DFT results

crystal; symmetry; case; method; remark; result
Co8GaNiW2; P3m1, trigonal; -; GGA-PBEsol; -; computed energy band gap 0.00 eV
ordered Mg0.5Zn0.5Se; P3m1, trigonal; +1.5% uniaxial strain along [0001]; GGA-PBEsol; -; "reciprocal of the direction-averaged inverse hole effective mass 0.367 m_0; E_strain 1.274 meV atom⁻¹; σ (uniaxial, tension positive) 1.171 GPa"
GaAlSTeSe; P1; P1 order with 43% unlike pairs; r²SCAN; -; energy relative to the P1 ordering with 71% unlike pairs 5.243 meV atom⁻¹
carbon ditelluride (CTe2); Pbcn, orthorhombic; -; rVV10; without LO-TO splitting; ω_max(Γ) 1060 cm^-1
Li4NpO5; I4/m, tetragonal; -; ωB97X; -; maximum atom-resolved spin moment 1.207 Bohr magnetons
ordered Ba0.5Ca0.5Al2Se2Te2; C222, orthorhombic; -; vdW-DF-C09; -; average volume per atom 29.7 Å³ per atom
Co4Ga3Mo; I4/mmm, tetragonal; -; GGA-PBEsol; -; total magnetic moment per atom 0.39 Bohr magnetons per atom
ZnAl4As4S; R3m; -; LDA; doubtful: it includes the strain energy of another functional's geometry; E_form -0.58 eV atom⁻¹
AsAuP2Ti4; P-6m2, hexagonal; -; MACE-MPA-0 (machine-learned potential); -; "elastic stiffness constant C44 75.65 GPa; Hill-averaged Poisson ratio 0.298; vL (polycrystal) 5.160 km s⁻¹; aggregate shear-wave velocity VS 2.766 km s⁻¹; Debye characteristic temperature from elastic data 359.3 K"
CoFe2Ni3; Amm2, orthorhombic; -; GGA-PBEsol; -; "density 9.022 g/cm3; average nearest-neighbor distance 2.450 Å; a 4.025 Å; lattice constant b 2.452 Å; c-axis lattice parameter 12.94 Å; average distance from the Ni site to the atoms in its nearest-neighbour shell 2.578 Å"
ordered Hf0.75Ti0.25S2; R-3m, rhombohedral; -; LDA; -; electron effective mass 0.52 m_0
Cu3In2Sb3Sn; Cm, monoclinic; +3% uniaxial strain along [010]; vdW-DF-cx; doubtful; mean density of states in a window of roughly ±0.2 eV centred on EF 0.449 states/eV per atom
Ag3In2; P-3m1, trigonal; -; BEEF-vdW; -; mean density of states in a window of roughly ±0.2 eV centred on EF 0.268 states/eV per atom
Ag2AlBSe4; I-4, tetragonal; -; vdW-DF2; -; E_form -0.41 eV atom⁻¹
AgCoCu2; Pmm2, orthorhombic; -; r2SCAN+rVV10; doubtful: it includes the strain energy of another functional's geometry; E_form 0.22 eV atom⁻¹
Au2CuSn; Fm-3m, cubic; at 4 GPa; r²SCAN; -; "mean density of states in a window of roughly ±0.2 eV centred on EF 0.257 states/eV per atom; average vF 9.943 10⁵ m/s"
Al11Cr4; P-1, triclinic; +3.6% uniaxial strain along [100]; r²SCAN; -; "mean density of states in a window of roughly ±0.4 eV centred on EF 0.376 states/eV per atom; electron spin polarization in an energy window around EF -45.77 %; maximum atom-resolved spin moment 2.117 Bohr magnetons"
F6HgMo; P63/mmc, hexagonal; -; PET-MAD-S 1.6 (machine-learned potential); doubtful: it includes the strain energy of another functional's geometry; energy relative to the R-3 phase 2.21 meV atom⁻¹
ordered Ta0.5Nb0.5RuIr2; Pmm2, orthorhombic; -; r²SCAN; -; "density 17.50 g/cm3; average nearest-neighbor distance 2.745 Å; a 3.894 Å; lattice constant b 3.897 Å; c-axis lattice parameter 7.783 Å; ⟨d⟩ from the Ir site to its 12 NNs 2.755 Å"
Sr2PtCoSi2; P-4m2; +1.6% biaxial strain in the (001) plane, other dimensions held; r²SCAN; -; "average nearest-neighbor distance 2.650 Å; shortest Sr–neighbor distance in the first coordination shell 3.203 Å; maximum first-shell bond length around strontium 3.408 Å"
Au6InGe; I4/mmm; -; SevenNet-0 (machine-learned potential); without LO-TO splitting; ω_max(Γ) 139 cm^-1
ordered W0.5Mo0.5VSe4; Cm, monoclinic; -2.4% biaxial strain in the (100) plane; LDA; -; mean density of states in a window of roughly ±0.4 eV centred on EF 0.461 states/eV per atom
S4Se2Sn2Zr; Cm, monoclinic; +0.8% uniaxial strain along [010]; rev-vdW-DF2; -; average volume per atom 24.3 Å³ per atom
CoCu2Nb; P4/mmm, tetragonal; -; PET-OMat-S (machine-learned potential); doubtful: the cell is unstable against strain in DFT; "elastic stiffness constant C11 185.4 GPa; elastic stiffness constant C12 207.6 GPa; elastic stiffness constant C13 135.3 GPa; elastic stiffness constant C33 199.0 GPa; elastic stiffness constant C44 46.91 GPa"
Pd3Zn; P63/mmc, hexagonal; -; HSE; -; "mean density of states in a window of roughly ±0.2 eV centred on EF 0.657 states/eV per atom; elastic stiffness constant C11 105.8 GPa; elastic stiffness constant C12 238.4 GPa; elastic stiffness constant C13 112.2 GPa; elastic stiffness constant C33 251.5 GPa; elastic stiffness constant C44 18.87 GPa"
Cs2O8Se2Sr; R-3m, rhombohedral; -; LDA; -; average volume per atom 16.5 Å³ per atom
ordered Ga0.875Al0.125Se0.625S0.375; P3m1, trigonal; +2.25% shear strain between [1-100] and [11-20]; PET-OMat-S+D3(BJ) (machine-learned potential); -; "E_strain 1.348 meV atom⁻¹; shear stress 0.833 GPa"
S5Te3V3Zr; P3m1, trigonal; on the lattice of ZrMo3S5Te3; HSE06+D3(BJ); -; computed energy band gap 0.00 eV
MoNbW3; Fmm2, orthorhombic; at 8 GPa; GGA-PBEsol; -; average volume per atom 15.5 Å³ per atom
lithium disulfide (LiS); I4/mmm, tetragonal; -; HSE; -; average volume per atom 20.7 Å³ per atom
Ni2O6ScTa; R3, rhombohedral; -; CAM-B3LYP; -; bulk modulus B 197 GPa
MgTiF6; R-3; -; HISS; doubtful: the cell may not be fully relaxed; elastic stiffness constant C44 56.86 GPa